Computed values

Q: What does MACE-MPA-0 (machine-learned potential) give for Mg4SnPbP4 [I-42m] (remark: doubtful: the cell and its end members may not have kept one structure)?
A: The mixing energy relative to Mg2PbP2 and Mg2SnP2 in the P-4m2 structure is 2.907 meV per atom.